First-principles data

When near-interfacial interstitial C in a stack of nitrided SiO₂ on the polar faces of 4H-SiC (5.6 Å into the amorphous SiO2 from interface 2, the C face, (000-1), of 4H-SiC against nitrided SiO2, bonded to 2 O + 1 Si at charge +2, bonded to 1 O + 2 Si at charge -2) is calculated with r2SCAN (remark: one site in one model; includes a wider rearrangement of the stack; its rebonding leaves an atom further out short of a bond; involves a charge that breaks a bond of the interface's own; the defect moves or rebonds away from this site; not converged with the cell's size; the same calculation in HSE06 missed its lab check), the effective correlation energy U_eff at charge state 0 is 1.65 eV and the effective correlation energy U_eff at charge state -1 is 0.63 eV.